With PBE, we obtain for a sheet of SnSSe (+0.75% uniaxial strain in its plane, at right angles to a shortest lattice vector) a lattice constant a of 3.782 Å, a lattice constant b of 13.19 Å, a mean distance to the nearest neighbour of 2.648 Å, a height between the outermost atoms of 3.288 Å, a shortest distance from S to its first shell of neighbours of 2.593 Å and a longest distance from S to its first shell of neighbours of 2.626 Å.
Calculations on CsAgF3 perovskite (I4/mcm) (+0.75% uniaxial strain along [110]) with PBE yield a lattice constant a of 6.577 Å, a lattice constant c of 8.761 Å, a density of 5.220 g/cm³, a mean distance to the nearest neighbour of 2.323 Å, a shortest distance from Ag to its first shell of neighbours of 2.087 Å and a longest distance from Ag to its first shell of neighbours of 2.224 Å. In experiments on unstrained CsAgF3 (tetragonal distorted perovskite, I4/mcm), a = 6.489, c = 8.52 Å.
With PBE, we obtain for H2LaNiSn (P63/mmc) (uniaxially strained by +3% along [0001]) a lattice constant a of 4.416 Å, a lattice constant c of 8.993 Å, a density of 6.960 g/cm³, a mean distance to the nearest neighbour of 1.997 Å, a shortest distance from H to its first shell of neighbours of 1.603 Å and a longest distance from H to its first shell of neighbours of 1.603 Å.
With rVV10, we obtain for AlAs2In (P-3m1) (under 2 GPa pressure) a lattice constant a of 3.977 Å, a lattice constant c of 14.71 Å, a density of 4.807 g/cm³, a mean distance to the nearest neighbour of 2.596 Å, a shortest distance from Al to its first shell of neighbours of 2.415 Å and a longest distance from Al to its first shell of neighbours of 2.415 Å.
Calculations on As2Ga5P3 (R3m) (uniaxially strained by -3% along [1-100]) with PBE yield a lattice constant a of 3.881 Å, a lattice constant c of 48.72 Å, a density of 4.547 g/cm³, a mean distance to the nearest neighbour of 2.391 Å, a shortest distance from P to its first shell of neighbours of 2.377 Å and a longest distance from P to its first shell of neighbours of 2.404 Å.
With PBEsol, we obtain for Cd3PSb (Pmm2) a lattice constant a of 4.293 Å, a lattice constant b of 4.547 Å, a lattice constant c of 6.710 Å, a density of 6.211 g/cm³ and a mean distance to the nearest neighbour of 2.709 Å.
Calculations on BSi2Ta (R3m) (under 8 GPa pressure) with PBE yield a lattice constant a of 3.085 Å, a lattice constant c of 19.31 Å, a density of 7.758 g/cm³, a mean distance to the nearest neighbour of 2.266 Å and a mean distance from the Ta site to its 3 nearest neighbours of 2.289 Å.
With PBE, we obtain for Cu2Co3Ni3 (R-3m) (at 5 GPa) a lattice constant a of 3.961 Å, a lattice constant c of 19.35 Å, a density of 9.095 g/cm³, a mean distance to the nearest neighbour of 2.413 Å, a shortest distance from Ni to its first shell of neighbours of 2.406 Å and a longest distance from Ni to its first shell of neighbours of 2.429 Å.
Calculations on Mo4STe7 (P3m1) with rev-vdW-DF2 yield a lattice constant a of 3.486 Å, a lattice constant c of 27.70 Å, a density of 7.458 g/cm³, a mean distance to the nearest neighbour of 2.682 Å, a shortest distance from Te to its first shell of neighbours of 2.721 Å and a longest distance from Te to its first shell of neighbours of 2.740 Å.
With r2SCAN, we obtain for C3NbTaTi (I4mm) ((001) plane strained biaxially by -0.8%) a lattice constant a of 3.112 Å, a lattice constant c of 13.33 Å, a density of 9.207 g/cm³, a mean distance to the nearest neighbour of 2.182 Å, a shortest distance from Ti to its first shell of neighbours of 2.194 Å and a longest distance from Ti to its first shell of neighbours of 2.204 Å.
With r2SCAN, we obtain for AlBi2O6Sc (P4/mmm) a lattice constant a of 3.934 Å, a lattice constant c of 7.721 Å, a density of 8.141 g/cm³, a mean distance to the nearest neighbour of 2.064 Å, a shortest distance from Bi to its first shell of neighbours of 2.706 Å and a longest distance from Bi to its first shell of neighbours of 2.807 Å.
Calculations on C2SiW (I-42d) ((001) plane strained biaxially by -1%) with PBEsol yield a lattice constant a of 4.577 Å, a lattice constant c of 8.778 Å, a density of 8.522 g/cm³, a mean distance to the nearest neighbour of 1.921 Å, a shortest distance from Si to its first shell of neighbours of 1.885 Å and a longest distance from Si to its first shell of neighbours of 1.885 Å.